Q: What does HSE06 give for a (110)-oriented surface of NaCl-type BaPo (12.5-Å-thick slab)?
A: The ionisation energy is 4.12 eV.

Q: What does r2SCAN give for an isolated sheet of W₂Mo₃S₂Se₈?
A: The ionisation energy is 5.56 eV.

Q: What does HSE06 give for a (010)-oriented surface of Li₂S in Pnma, No. 62 (3.8-Å-thick slab)?
A: The ionisation energy is 4.93 eV.

Task: estimate the r2SCAN result for a (100)-oriented film of Pb₄CdTe₅ (around 8 Å thick, {322} surface in the parent cubic setting).
Answer: ionisation energy 4.73 eV

Q: What does HSE03 give for a (101̄1)-oriented surface of LiSnAs in R3̄m, No. 166 (14.4-Å-thick slab)?
A: The ionisation energy is 3.77 eV.

Q: What does PBEsol give for a (100)-oriented surface of ThCrS₃ in Pnma, No. 62 (3.5-Å-thick slab) (remark: not the ground state)?
A: The ionisation energy is 5.19 eV.

Q: What does GAM give for a (100)-oriented surface of KCuO₂ in Cmcm, No. 63 (6.7-Å-thick slab)?
A: The ionisation energy is 3.72 eV.

Q: What does r2SCAN give for a (112̄0)-oriented surface of CsMgTlCl₆ in P312, No. 149 (9.9-Å-thick slab)?
A: The ionisation energy is 7.28 eV.

Q: What does MS0 give for a (101̄0)-oriented surface of beta-TeO₃ (7.2-Å-thick slab)?
A: The ionisation energy is 8.50 eV.

Task: estimate the HSE06 result for a (112̄0)-oriented surface of SrCuBi in P6₃/mmc, No. 194 (6.9-Å-thick slab).
Answer: ionisation energy 4.02 eV

Q: What does optPBE-vdW give for a (001)-oriented surface of AuInTe₂ in I4̄2m, No. 121 (20.7-Å-thick slab) (remark: doubtful: the cell may not be fully relaxed)?
A: The ionisation energy is 5.71 eV.

Task: estimate the vdW-DF-cx result for a (101̄0)-oriented surface of Mg₃N₂ in P6₃/mmc, No. 194 (6.0-Å-thick slab).
Answer: ionisation energy 3.48 eV

In the lab, InP (F-43m) shows an ionisation energy of 5.85 eV.
Task: estimate the r2SCAN+D3(BJ) result for a (001)-oriented surface of InP in P4₂/mnm, No. 136 (10.4-Å-thick slab).
Answer: ionisation energy 5.28 eV

Q: What does LDA give for a (100)-oriented surface of BaAl₂Te₄ in P4/nbm, No. 125 (16.9-Å-thick slab)?
A: The ionisation energy is 5.70 eV.

Q: What does mTASK give for an isolated sheet of ZrSn₂S₂Se₄ in C2/m, No. 12 (2L)?
A: The ionisation energy is 6.29 eV.

Q: What does HSE06+D3 give for an isolated sheet of Sn₂WMo₂S₁₀ in Cm, No. 8 (number of layers: 1)?
A: The ionisation energy is 6.09 eV.